{"compound": "amorphous InGaZnO4", "system": "O atom (bonded to 1 In, 2 Ga and 1 Zn; to 3 In and 1 Ga without the defect; 1.86 Å from the defect) at an O vacancy holding one H (charge -1; as H on metal; the missing O was bonded to 3 In and 1 Ga; nearest metals Ga at 1.5 Å, Zn at 1.9 Å, Ga at 2.2 Å, Zn at 3.2 Å and Ga at 3.3 Å)", "method": "HSE06 on r2SCAN geometries", "remark": "such values missed their lab check; a learned potential made the glass; metals trap two of the electrons, and in HSE06 such forms are almost never as stable as charge +1", "C_Q (e²qQ/h) of ¹⁷O [MHz]": 4.26}
{"compound": "amorphous InGaZnO_x (In/Ga/Zn molar ratio 1/1/4)", "system": "O atom (of a hydroxyl; neighbours Zn at 2.01 Å (which has 4 O), Zn at 2.12 Å (4 O), In at 2.14 Å (5 O); H at 1.011 Å; 1.01 Å from the defect) at interstitial H (charge +1; as a hydroxyl; nearest metals Zn at 2.3 Å, Zn at 2.4 Å, Zn at 2.4 Å, In at 2.5 Å and Zn at 2.6 Å), 1 eV line broadening, absolute energy scale set by the measured peak of ZnO", "method": "r2SCAN with half a core hole", "remark": "not checked against measurements; a learned potential made the glass; includes a lasting rearrangement of the glass", "maximum cross-section σ_max of the 1st of 2 O K-edge absorption peaks [Mb]": 1.37, "σ_peak (O K-edge, 2nd of 2 peaks) [Mb]": 0.66}